Simulation summary

[r2SCAN, intrinsic part, bands filled at 300 K] MgBi6O12 (R-3) (remark: without its moments): spin Hall conductivity in r2SCAN with the spin along its own flow = 117 ħ/e S/cm, spin Hall conductivity in r2SCAN = 91 ħ/e S/cm
[r2SCAN, intrinsic part, bands filled at 300 K] YSe5 (Cmcm): spin Hall conductivity in r2SCAN with the spin along its own flow = 121 ħ/e S/cm, spin Hall conductivity in r2SCAN = 93 ħ/e S/cm
[r2SCAN, intrinsic part, bands filled at 300 K] Bi2Sr (C2/m): spin Hall conductivity in r2SCAN with the spin along its own flow = 446 ħ/e S/cm, spin Hall conductivity in r2SCAN = 258 ħ/e S/cm
[r2SCAN, intrinsic part, bands filled at 300 K] Bi2HfH (R3m): spin Hall conductivity in r2SCAN with the spin along its own flow = 33 ħ/e S/cm, spin Hall conductivity in r2SCAN = -63 ħ/e S/cm
[r2SCAN, intrinsic part, bands filled at 300 K] Cu2GeSe2S (Imm2): spin Hall conductivity in r2SCAN with the spin along its own flow = 56 ħ/e S/cm, spin Hall conductivity in r2SCAN = 31 ħ/e S/cm
[r2SCAN, intrinsic part, bands filled at 300 K] Ir2La3O (C2/c): spin Hall conductivity in r2SCAN with the spin along its own flow = 161 ħ/e S/cm, spin Hall conductivity in r2SCAN = 123 ħ/e S/cm
[r2SCAN, intrinsic part, bands filled at 300 K] Nb4Sr3O12 (Im-3m): spin Hall conductivity in r2SCAN with the spin along its own flow = 0 ħ/e S/cm, spin Hall conductivity in r2SCAN = -36 ħ/e S/cm
[r2SCAN, intrinsic part, bands filled at 300 K] ZrSe5 (Cmcm): spin Hall conductivity in r2SCAN with the spin along its own flow = 284 ħ/e S/cm, spin Hall conductivity in r2SCAN = 191 ħ/e S/cm
[r2SCAN, intrinsic part, bands filled at 300 K] Sn7Ir3 (Im-3m): spin Hall conductivity in r2SCAN with the spin along its own flow = 0 ħ/e S/cm, spin Hall conductivity in r2SCAN = 59 ħ/e S/cm
[r2SCAN, intrinsic part, bands filled at 300 K] Zr2KTe4 (R-3m): spin Hall conductivity in r2SCAN with the spin along its own flow = 8 ħ/e S/cm, spin Hall conductivity in r2SCAN = -43 ħ/e S/cm
[r2SCAN, intrinsic part, bands filled at 300 K] IrTh3Te2 (C2/m): spin Hall conductivity in r2SCAN with the spin along its own flow = 202 ħ/e S/cm, spin Hall conductivity in r2SCAN = -280 ħ/e S/cm
[r2SCAN, intrinsic part, bands filled at 300 K] Nb2CS2 (R-3m): spin Hall conductivity in r2SCAN with the spin along its own flow = 21 ħ/e S/cm, spin Hall conductivity in r2SCAN = -51 ħ/e S/cm